| Formula | Symmetry | Case | Method | Remark | Result |
|---|---|---|---|---|---|
| single interstitial K atom in a-Ta50N32O18 | - | relaxed from the largest voids, site-averaged | r2SCAN | a learned potential made the glass | Bader charge of K (at rest) 0.79 e; Bader volume of K (at rest) 15.9 Å³; magnetic moment of K (at rest) 0 μB; distance from K to its nearest atom (at rest) 2.49 Å |
| Au | Fm-3m | K migration by the vacancy mechanism, on Au's site, paired with a vacancy of Au | r2SCAN | - | Bader charge of K (at the transition state) 0.70 e; magnetic moment of K (at the transition state) 0 μB; relaxation volume (at the transition state) 7.9 Å³; shortest K-Au distance (at the transition state) 2.97 Å |